Simulation summary

BeSr<sub>2</sub>N<sub>2</sub> in I4/mmm, tetragonal by derived from AFQMC on cohesion (with the RPA's size correction) → correlation contribution to the cohesive energy 1.81 eV per atom
CdLiSb in P6<sub>3</sub>mc, hexagonal by derived from AFQMC on cohesion (with the RPA's size correction) → correlation contribution to the cohesive energy 1.19 eV per atom
rock-salt magnesium selenide by derived from AFQMC on cohesion (with the RPA's size correction) → correlation contribution to the cohesive energy 1.22 eV per atom
InZn<sub>2</sub>LiSe<sub>4</sub> in I-42m, tetragonal by derived from AFQMC on cohesion (with the RPA's size correction) → correlation contribution to the cohesive energy 1.17 eV per atom
AlSiTe in R-3m, rhombohedral by derived from AFQMC on cohesion (with the RPA's size correction) → correlation contribution to the cohesive energy 1.52 eV per atom
ZnMg<sub>2</sub>O<sub>3</sub> in P-3m1, trigonal by derived from AFQMC on cohesion (with the RPA's size correction) → correlation contribution to the cohesive energy 1.54 eV per atom
CaLiSb in F-43m, cubic by derived from AFQMC on cohesion (with the RPA's size correction) → correlation contribution to the cohesive energy 1.20 eV per atom
rock-salt strontia in Fm-3m, cubic by derived from AFQMC on cohesion (with the RPA's size correction) → correlation contribution to the cohesive energy 1.88 eV per atom
GaInAsP in R3m, rhombohedral by derived from AFQMC on cohesion (with the RPA's size correction) → correlation contribution to the cohesive energy 1.65 eV per atom
Rb<sub>3</sub>Te<sub>2</sub>S in P-62m, hexagonal by derived from AFQMC on cohesion (with the RPA's size correction) → correlation contribution to the cohesive energy 1.12 eV per atom
AlZn<sub>2</sub>AgTe<sub>4</sub> in I-42m, tetragonal by derived from AFQMC on cohesion (with the RPA's size correction) → correlation contribution to the cohesive energy 1.29 eV per atom
chalcopyrite CaGeN<sub>2</sub> by derived from AFQMC on cohesion (with the RPA's size correction) → correlation contribution to the cohesive energy 2.19 eV per atom
2H delafossite silver aluminum oxide by derived from AFQMC on cohesion (with the RPA's size correction) → correlation contribution to the cohesive energy 1.97 eV per atom
Na3LiS4 in P-6m2 by derived from AFQMC on cohesion (with the RPA's size correction) → correlation contribution to the cohesive energy 1.20 eV per atom
Cs<sub>3</sub>AsS<sub>4</sub> (cesium tetrathioarsenate) in I-43m, cubic by derived from AFQMC on cohesion (with the RPA's size correction) → correlation contribution to the cohesive energy 1.42 eV per atom
KGe2N3 in Cmc21 by derived from AFQMC on cohesion (with the RPA's size correction) → correlation contribution to the cohesive energy 2.20 eV per atom